According to LAK, tetragonal SrScAs (space group P4/nmm, no. 129) has a ΔE_f of -0.93 eV per atom.
At the PBEsol+D3(BJ) level, HgB2Si8N8 (space group P-3m1) shows a ΔE_f of 1.11 eV per atom.
At the r²SCAN+rVV10 level, tetragonal MgMnP (space group P4/nmm, no. 129) (remark: doubtful: it includes the strain energy of another functional's geometry) shows a ΔE_f of -0.58 eV per atom.
According to MS2, HfTi2Fe3Al6 (space group Imm2) (remark: doubtful: it includes the strain energy of another functional's geometry) has a ΔE_f of -0.29 eV per atom.
According to r²SCAN+SOC, monoclinic ordered GaAs0.2Sb0.8 (space group Cm, no. 8) has a ΔE_f of -0.26 eV per atom.
At the LDA level, orthorhombic BaPtInSn2 (space group Imm2, no. 44) (remark: doubtful: it includes the strain energy of another functional's geometry) shows a ΔE_f of -0.71 eV per atom.
At the PBEsol level, SnPb2SSe2 (space group P-3m1) shows a ΔE_f of -0.51 eV per atom.
At the rev-vdW-DF2 level, Hg2AsI2 (space group P-1) (remark: doubtful: it includes the strain energy of another functional's geometry) shows a ΔE_f of -0.33 eV per atom.
At the LDA level, orthorhombic Ta2NbAsP2 (space group Amm2, no. 38) shows a ΔE_f of -0.91 eV per atom.
According to HSE06, rhombohedral Ca2AuN (space group R-3m, no. 166) has a ΔE_f of -0.74 eV per atom.
According to r²SCAN, ScGaN2 (space group P4mm) has a ΔE_f of -1.14 eV per atom.
According to PBEsol, Cu2GaAlTe4 (space group I-4) has a ΔE_f of -0.26 eV per atom.